We ran TASK on monochlorosilane [#36] and found that its calculated smallest direct gap is 7.900 eV.

We ran LDA on InNi3 [#221] (ferromagnetic) and found that its net magnetic moment is 0.2 μB/atom.

When ordered Al0.8Ga0.2Sb [#82] is calculated with LDA, the formation energy is -0.2 eV/atom.

When V2Fe [P-3m1] is calculated with LDA (remark: doubtful: it includes the strain energy of another functional's geometry), the formation energy is -0.2 eV/atom.